Calculated properties

| crystal | symmetry | case | experiment | method | result |
|---|---|---|---|---|---|
| cubic CsICl2 (cesium dichloroiodide) | Pa-3 | - | - | hybrid DFT (HSE06) | calculated band gap 3.8 eV |
| monoclinic SiO2 (silica) | C2/c | - | SiO2 (phase not stated): density = 2.65 g/cm³ (crystalline), cohesive energy = 1864.9 kJ/mol, or 6.4428 eV per atom (298 K) | DFT (PBE) | theoretical density 2.42 g/cc; energy above the convex hull of competing phases 10 meV atom⁻¹; cohesive energy per atom 6.38 eV atom⁻¹ |
| cubic Hf2TiN4 | Fd-3m | - | - | an optimally tuned hybrid (PBE-based, with a spin-orbit correction) | calculated Eg^dir − Eg (optimally tuned hybrid) 0.09 eV |
| hexagonal CaZnOS (calcium zinc oxysulfide) | P63mc | - | - | r²SCANh | net magnetization 0.0 μB/atom |
| Cs2SrHgBr6 | Fm-3m | - | - | r²SCAN+rVV10 | volume per atom 38 Å³ per atom |
| hexagonal AcHCl2 | P63/mmc | - | - | optB86b-vdW | formation energy -2.0 eV atom⁻¹ |
| rhombohedral Ba3Cr2O8 (barium chromate(V)) | R-3m | - | - | DFT (PBE) | net magnetization 0.2 μB/atom |
| cubic Mn3Pd | Pm-3m | - | - | DFT (PBE) | theoretical density 8.30 g/cc; energy above the convex hull of competing phases 140 meV atom⁻¹; cohesive energy per atom 3.86 eV atom⁻¹; DOS at the Fermi level 0.77 per eV per atom |
| rhombohedral Ba3Ti4F18 | R3 | - | - | DFT (r2SCAN) | formation energy -3.9 eV atom⁻¹ |
| zinc-blende cobalt(II) oxide | - | gap: HSE06, wavelength: 589, thickness: 500 | CoO (Fm-3m): electronic permittivity = 5.3 (295 K) | r²SCAN+U with independent particles and HSE06's gap | electronic contribution to the relative permittivity at the independent-particle level 4.26 |
| Sr2MnCuP2F | Pmmn | - | - | DFT (r2SCAN) | volume per atom 20 Å³ per atom |
| orthorhombic CsGdBeTe3 | Cmcm | - | - | r²SCAN+rVV10 | net magnetization 0.0 μB/atom |
| monoclinic AgGaCl5 | C2/m | - | - | r²SCAN+rVV10 | volume per atom 26 Å³ per atom |
| tetragonal NaBaAgS2 | I-4m2 | - | - | hybrid DFT (HSE06) | net magnetization 0.0 μB/atom |
| tetragonal KMn2Zn2As3 | P-4m2 | - | - | DFT (r2SCAN) | maximum on-site magnetic moment 3.99 μ_B; saturation magnetization 0.00 T; energy advantage of parallel spin alignment over the best alternative arrangement -235.4 meV per magnetic atom |
| rhombohedral PbFeF6 | R-3 | - | - | r²SCAN+U | theoretical density 5.17 g/cc; energy above the convex hull of competing phases 95 meV atom⁻¹; DOS at the Fermi level 0.08 per eV per atom |